Experiment gives MgO3Sn (phase not stated) an optical gap of 3.38 eV (film, direct allowed, spray-deposited from 1:1 Mg:Sn solution, annealed at 500 C, Tauc plot). Calculations on Al replacing Sn in MgO₃Sn in #160 (under +2% of biaxial strain in the (0001) plane (on the ordered crystal's own axes), 1 in 7) with DFT-HSE06 yield a calculated largest E_g near the Fermi energy of 1.160 eV, a calculated energy separation between the highest filled and lowest empty states of 0.123 eV, a net magnetic moment of the simulation cell (spin only) of 1 μ_B and a maximum site-projected spin moment of 0.433 μ_B.

Calculations on an ultrathin sheet of Ga₄SSeTe₂ with DFT-HSE06 yield a calculated E_gap of 1.82 eV.

With DFT-PBEsol, we obtain for Cu₃InO₂ in #166 an average volume per atom of 15.4 Å³/atom.

Calculations on As₂Nb(100) surface in #12 (12.1 Å film) with DFT-PBEsol (remark: doubtful: it includes the strain energy of another functional's geometry) yield a surface formation energy of 1.67 J/m2.